trigonal ordered GaAs0.5P0.5 (space group P3m1, No. 156), neutral antisite gallium on the phosphorus sublattice (site 2 of 3), 36-atom cell, chemical potentials of the pure elements / SevenNet-0 (machine-learned potential) / formation energy: 1.39 eV
rhombohedral ordered Hf1.5Zr0.5Mo0.5W0.5N3 (space group R3, No. 146), neutral zirconium-site vacancy, 48-atom cell, chemical potentials of the pure elements / DFT-PBEsol (remark: doubtful: the cell's symmetry or starting geometry may have kept it from a lower structure) / formation energy: 2.43 eV
trigonal C5GeSi6 (space group P31m, No. 157), neutral antisite germanium on the carbon sublattice (site 1 of 2), 36-atom cell, chemical potentials of the pure elements / RPBE+D3 (remark: doubtful: it includes the strain energy of another functional's geometry) / formation energy: 3.59 eV
orthorhombic MgScB4 (magnesium scandium boride) (space group Pmmm, No. 47), neutral boron interstitial, 24-atom cell, chemical potentials of the pure elements / DFT-PBEsol / formation energy: 3.42 eV
VSnO4 (space group Cmmm), neutral V vacancy, 24-atom cell, from the pure elements / DFT (LDA) (remark: doubtful: it includes the strain energy of another functional's geometry) / formation energy: 7.58 eV
InGaAl2N4 (space group Cm), neutral Al-on-Ga antisite, 32-atom cell, from the pure elements / PW91 (remark: doubtful: it includes the strain energy of another functional's geometry) / formation energy: -2.12 eV
cubic TaCoSb (tantalum cobalt antimonide) (space group F-43m, No. 216), neutral antisite cobalt on the tantalum sublattice, 24-atom cell, chemical potentials of the pure elements / BLYP (remark: doubtful: it includes the strain energy of another functional's geometry) / formation energy: -1.40 eV
monoclinic Sc3Au3Ga8 intermetallic (space group C2/m, No. 12), neutral gold-site vacancy (10-fold site), 28-atom cell, chemical potentials of the pure elements / DFT-PBE / formation energy: 0.33 eV